At the RPBE//r2SCAN+rVV10 level, the reaction O-TaCl4* + H2O → O-TaCl3(OH)* + HCl (co-reactant's ligand exchange; following O-H* + TaCl5 → O-TaCl4* + HCl; the grafted Ta is bonded to one O and one OH of the surface) on a-InGaZnO4 with 6.9 OH/nm² (1.16 nm² cell) (remark: r2SCAN+rVV10 missed its lab check on barriers; a higher saddle may lie on the way; one patch of a glass that a learned potential made; other bonds change too) shows a forward activation energy, maximum minimum-to-transition-state rise of 0.52 eV.
At the rev-vdW-DF2//r2SCAN+rVV10 level, SiMe3(NMe2) adsorbed on α-quartz SiO2(10-10) with 7.6 vicinal silanols per nm² (coverage 0.76 per nm², reacted: SiC5H16N (with H from the surface, unbound)) (remark: the same calculation in r2SCAN+rVV10 missed its lab check; other products may be lower) shows an adsorption energy with surface reaction, referenced to the gas-phase molecule (exothermic negative) of -0.97 eV.
According to PBEsol on rescaled r2SCAN geometries, a freestanding 4.96 nm thick membrane with (010) surface orientation, made of TiSi2 (Cmcm) (36 atomic layers, both faces Si-terminated and cut 1.99 Å above the next Ti layer, 300 K, current along [001]) (remark: not checked against measurements) has a conductance per unit width in the ballistic limit of 26.0 G₀/nm, a G_ballistic/A of 0.409 ×10¹⁵ S/m², a conductance per unit cross section relative to bulk in the ballistic limit of 1.07 and a fraction of bulk conductivity at the same constant scattering time of 0.954.
According to LAK on r2SCAN geometries, an O atom (bonded to 2 In and 2 Zn; 2.64 Å from the defect) at an O vacancy holding one H (charge +1; as H on metal; the missing O was bonded to 3 In; nearest metals In at 2.0 Å, In at 2.3 Å, In at 2.4 Å, In at 3.1 Å and In at 3.2 Å) in a-InZnO (In:Zn = 2:1) (remark: such values missed their lab check; a learned potential made the glass; the structure isn't a minimum in HSE06) has a ¹⁷O quadrupole coupling constant (C_Q) of -2.34 MHz.
According to HSE06, a lanthanum-on-zirconium substitution neighboring a silicon-on-hafnium substitution in HfZrO4 (Pc) (polar orthorhombic phase, Hf and Zr in alternate (001) planes, charge 0, spin 1/2, about C1 symmetry, nucleus: O with 1 Si at 1.70 Å, 2 Zr at 2.27 to 2.41 Å and 1 Hf at 2.71 Å, 2.59 Å from the atom with the most spin) (remark: a lower, rearranged state exists) has a ¹⁷O isotropic hyperfine coupling constant of -3.98 MHz, an anisotropic ¹⁷O hyperfine coupling constant b (A∥ = a + 2b) of -3.61 MHz, a ¹⁷O quadrupole coupling constant of -4.09 MHz, an asymmetry parameter η of 0.20, a net unpaired spin inside the atomic Voronoi polyhedron of 0.018 electrons and a net s-electron spin within the atom's projector augmented-wave sphere of 0.001 electrons.
At the LAK on r2SCAN geometries level, an O atom (bonded to 2 In and 1 Ga; 3.41 Å from the defect) at an O vacancy (charge +2; the missing O was bonded to 1 In, 1 Ga and 1 Zn; nearest metals In at 2.2 Å, Ga at 2.5 Å, Zn at 2.7 Å, Zn at 2.7 Å and In at 3.5 Å) in amorphous 3:2:1 indium-gallium-zinc oxide (remark: such values missed their lab check; a learned potential made the glass) shows a ¹⁷O quadrupole coupling constant (C_Q) of 5.33 MHz.
At the r2SCAN on HSE06 geometries level, a technetium-on-silicon substitution in 4H-SiC (4H polytype, charge 0, spin 1/2, on the quasi-cubic site of Si, about C1 symmetry, nucleus: Si with 4 C at 1.87 to 1.89 Å, 3.1 Å from the atom with the most spin) shows a net unpaired spin inside the atomic Voronoi polyhedron of 0.010 electrons.
At the r2SCAN level, a Zn atom (neighbours O at 1.94, 1.98, 2.04 and 2.18 Å; nearest metal In at 3.04 Å; 2.11 Å from the defect) at an O vacancy (charge +2; the missing O was bonded to 2 In, 1 Ga and 1 Zn; nearest metals Ga at 1.6 Å, Zn at 2.1 Å, In at 2.6 Å, In at 2.8 Å and Zn at 3.4 Å) in amorphous In-Ga-Zn oxide (In:Ga:Zn = 2:1:2) (remark: not checked against measurements; a learned potential made the glass; without the cell's charged background, about 0.2 eV higher per unit of positive charge; with the core hole its sign may differ) shows a Zn 1s XPS binding energy shift (initial-state approximation) referenced to the mean of all Zn sites in the defect-free film of 0.46 eV and an initial-state chemical shift of the Zn 1s XPS binding energy from the same atom's defect-free value of 0.68 eV.